near-interfacial O vacancy in the am-Al<sub>2</sub>O<sub>3</sub>/SnO(001) heterostructure, 2.7 Å into the SnO from interface 1 by HISS (remark: one site in one model; one charge is only metastable; includes a wider rearrangement of the stack; a lower state of another sort isn't counted; the same calculation in HSE06 missed its lab check) => (+2/+1) charge transition level above the VBM of SnO 1.19 eV, (+2/0) charge transition level above the VBM of SnO 1.24 eV